| compound | case | theory | remark | quadrupole coupling C_Q of ¹¹⁵In [MHz] |
|---|---|---|---|---|
| a-InGaZnO4 at a low density of 4.75 g/cm³ | In atom (bonded to 5 O at 2.08 to 2.27 Å), defect-free quenched configuration #3 | LAK on r2SCAN geometries | such values missed their lab check, which had only other elements; a learned potential made the glass | -48 |